First-principles data

With DFT (PBEsol), we obtain for La1 Pd1 (Pnma) (on the lattice of PuPd) a Debye temperature from elastic constants of 163.5 K.

With DFT (PBEsol), we obtain for N8 Ta5 Zr3 (Amm2) (on the lattice of Ta5Nb3N8) a Debye temperature from elastic constants of 620.3 K.

Calculations on Be1 Cd2 Mg3 Se6 (P3m1) with SG4 yield a Debye temperature from elastic constants of 206.5 K.

Calculations on MgCu2I4 (I-42m) with GFN1-xTB (tight binding) yield a Debye temperature from elastic constants of 155.6 K.

With DFT (PBEsol), we obtain for Ac1 As2 Li3 (P-3m1) a Debye temperature from elastic constants of 320.5 K.

With DFT (PBEsol), we obtain for Ca2 Mg1 S3 (P-3m1) a Debye temperature from elastic constants of 478.6 K.

Calculations on Gd1 O2 (C2/m) with hybrid DFT (HSE06) yield a Debye temperature from elastic constants of 358.6 K.

With DFT (PBEsol), we obtain for Ca1 La1 P1 Te1 (R3m) a Debye temperature from elastic constants of 279.5 K.

With DFT (PBEsol), we obtain for B4P3Bi (I-42m) a Debye temperature from elastic constants of 673.5 K.

With DFT (r2SCAN), we obtain for Cu1 Ti1 Zr1 (Cmmm) a Debye temperature from elastic constants of 367.2 K.

With DFT (PBEsol), we obtain for CaLaAg (I4mm) a Debye temperature from elastic constants of 188.3 K.

Calculations on Hf4 N3 (C2/m) with hybrid DFT (HSE06) yield a Debye temperature from elastic constants of 437.9 K.

With DFT (PBEsol), we obtain for MgCdZn2S4 (I-42m) a Debye temperature from elastic constants of 301.8 K.

With DFT (PBEsol), we obtain for hafnium silicate (HfSiO4) (Cmmm) a Debye temperature from elastic constants of 661.7 K.

With MACE-MPA-0 (machine-learned potential), we obtain for Al3 S4 (P-43m) a Debye temperature from elastic constants of 358.2 K.

With hybrid DFT (HSE06), we obtain for Y3Ga2SiGe (Cm) a Debye temperature from elastic constants of 371.7 K.

With DFT (PBEsol), we obtain for Ni2 O6 Ta1 Y1 (R3) (on the lattice of ScNi2TaO6) a Debye temperature from elastic constants of 417.3 K.

With DFT (PBEsol), we obtain for C3 Hf4 N1 (Cmmm) a Debye temperature from elastic constants of 567.6 K.

Calculations on Bi2 Rh1 (C2/m) with DFT (PBEsol) yield a Debye temperature from elastic constants of 140.0 K.

With DFT (r2SCAN), we obtain for Cu1 Ti1 (Pm-3m) (on the lattice of CuHf) a Debye temperature from elastic constants of 308.2 K. In the lab, unstrained Cu0.5Ti0.5 (alloy, amorphous) shows a Debye temperature of 326 K (calorimetric, melt-spun ribbon, from low-temperature T^3 term, pulse calorimetry).

Calculations on Mg2N2S (C2/m) with PET-OMat-S (machine-learned potential) yield a Debye temperature from elastic constants of 625.3 K.

Calculations on VPt (P4/mmm) with DFT (r2SCAN) yield a Debye temperature from elastic constants of 440.8 K.

Calculations on Au5 In1 (P2/m) with PET-OMat-S (machine-learned potential) (remark: doubtful) yield a Debye temperature from elastic constants of 108.8 K.

Calculations on Ta2Mo5 (C2/m) with DFT (r2SCAN) yield a Debye temperature from elastic constants of 396.2 K.

With DFT (PBEsol), we obtain for Mg4La4BiAs3O2 (Amm2) (on the lattice of Mg4La4BiSb3O2) a Debye temperature from elastic constants of 292.3 K.

Calculations on Bi2 Cs1 Mg4 Sb1 (P4/mmm) with DFT (PBEsol) yield a Debye temperature from elastic constants of 179.5 K.

With PET-OMat-S (machine-learned potential), we obtain for Al4 B3 P7 (Imm2) a Debye temperature from elastic constants of 668.5 K.

With PET-OMat-S (machine-learned potential), we obtain for Ga4 In1 Sb5 (Imm2) a Debye temperature from elastic constants of 226.2 K.

With DFT (PBEsol), we obtain for NbMoC2 (P-6m2) a Debye temperature from elastic constants of 683.5 K.

With DFT (r2SCAN), we obtain for Ni6 Ta1 V2 Zn3 (Cmmm) a Debye temperature from elastic constants of 437.4 K.

Calculations on Ti2Si2MoC5 (P3m1) (P3m1 order with 12% unlike pairs) with PET-MAD-S 1.6 (machine-learned potential) yield a Debye temperature from elastic constants of 650.6 K.

With optB88-vdW, we obtain for O3 Pb1 Zn2 (Immm) a Debye temperature from elastic constants of 340.1 K.